With r²SCAN+rVV10, we obtain for the (100) surface of Tl4InBr5 [I4/m] (20.7 Å film) an ionization energy of 5.4 eV. Calculations on the (100) surface of Sc2SbBi [Pbcm] (8.3 Å film) with HISS yield an ionization energy of 4.6 eV.